Simulation summary

## Pt₃Au (space group Pmmm), neutral v_Pt defect (next to 2 Au and 10 Pt), 32-atom cell, Pt-rich
PBEsol results
formation energy: 1.0 eV

## BiSb₅Se₆Te₃ (space group P1), neutral v_Se defect (site 6 of 6), 30-atom cell, from the pure elements
LDA results
remark: doubtful: it includes the strain energy of another functional's geometry
formation energy: 1.6 eV

## Rh₂Pt (space group P3̄m1), neutral v_Pt defect, 27-atom cell, Pt-rich
optB88-vdW results
remark: doubtful: it includes the strain energy of another functional's geometry
formation energy: 0.9 eV

## Bi₄Sb₂SeTe₈ (space group P3m1), neutral Se_Te defect (site 6 of 8), 45-atom cell, from the pure elements
r2SCAN+rVV10 results
remark: doubtful: it includes the strain energy of another functional's geometry
formation energy: -0.2 eV

## PdAu6Cu (space group P4/mmm), neutral Au vacancy (next to 8 Au and 4 Pd), 32-atom cell, from the pure elements
PBEsol results
formation energy: 1.1 eV

## FeAlF₆ (space group P3̄1c), neutral v_Al defect, 48-atom cell, from the pure elements
HSE06 results
remark: doubtful: it includes the strain energy of another functional's geometry
formation energy: 19.2 eV

## Na₂HgBr₄ (space group Cmmm), neutral v_Na defect, 28-atom cell, from the pure elements
r2SCAN+D4 results
formation energy: 4.5 eV

## YScRhPt (space group P4mm), neutral v_Sc defect, 32-atom cell, from the pure elements
r2SCAN results
formation energy: 3.3 eV